Crystal & Space group & System & Functional & Result & measured \\
\hline
CaSnPbCl6 & P312 & - & PBE & theoretical electronic band gap 2.92 eV & - \\
Pt2Mo-type Ni2V & - & (100) biaxial strain, ε = -1% & r2SCAN & first-shell V bond distance (max.) 2.531 Å; relative change in the (100) interplanar spacing 0.994 % & - \\
Sn2SeTe & R-3m & - & PET-OMat-S (machine-learned potential) & volume 30.2 Å³/atom & - \\
BMn2Si & Pmn21 & - & PBEsol & E_f -0.30 eV/atom & - \\
SrCaVO4 & I4mm & - & MACE-MPA-0 (machine-learned potential) & bulk modulus K 126 GPa & - \\
Ge2Pd3PtSi2 & Pm & under 4 GPa & PBEsol & volume 14.9 Å³/atom & - \\
Ti2MoAlC2 & P63mc & -2% biaxial strain in the (11-20) plane & r2SCAN & volume 12.0 Å³/atom & - \\
rock-salt PbSe & Fm-3m & -3% uniaxial strain along [111] & HSE06@PBE & theoretical direct band gap 0.701 eV & unstrained PbSe (rocksalt, Fm-3m): smallest direct gap = 0.29 eV (300 K) \\
cubic O3SrZr & Pm-3m & under 6 GPa & rigid-ion Morse (force field) & wavenumber of the lowest-lying optical phonon at the Brillouin zone centre (negative if imaginary) 104.2 1/cm & - \\
H6Li2PbSr & P4/mmm & - & PBEsol & elastic stiffness coefficient c44 45.42 GPa & - \\
SeTeZr & - & ultrathin sheet, both in-plane lattice constants changed by -1% & PBEsol & density of states within about 0.2 eV of the Fermi energy 0.267 states/eV per atom & - \\
CdHgTe2 & P3m1 & -1.2% uniaxial strain parallel to [1-100] & PBE & energy difference ΔE with respect to the unstrained lattice 0.556 meV atom⁻¹; tension-positive uniaxial stress -0.398 GPa & - \\
MgSi8Ti11 & P4/m & (001) biaxial strain, ε = -0.8% & PBEsol & theoretical electronic band gap 0.00 eV & - \\
As2Ga5P2Sb & R3m & (0001) biaxial strain, ε = +1.5% & PBE & energy difference ΔE with respect to the unstrained lattice 4.253 meV atom⁻¹; avg. in-plane stress (+ = tension) 1.989 GPa & - \\
GeS & - & sheet & HSE06 & theoretical electronic band gap 1.83 eV & - \\
In2CN & R-3m & - & PET-OMat-S (machine-learned potential) & wavenumber of the lowest-lying optical phonon at the Brillouin zone centre (negative if imaginary) 105.3 1/cm & - \\